Calculated properties

With RPBE, we obtain for an isolated Cu adatom on Al(111) whose top layer contains Ge at a fraction of 1/4 (remark: not checked against measurements; the adatom is metastable, as it's lower once it enters or rearranges the surface; the added element's arrangement is assumed) a barrier for replacement of a surface-layer atom by the adatom (exchange process) of 0.131 eV.

Calculations on a single Cu adatom on a coherently strained Ag bilayer on a substrate of Ru(0001) with r2SCAN+rVV10 (remark: not checked against measurements; the adatom is metastable, as it's lower once it enters or rearranges the surface; it may sink or react before it hops; a lower route may have been missed; the added element's arrangement is assumed) yield a barrier for replacement of a surface-layer atom by the adatom (exchange process) of 0.673 eV.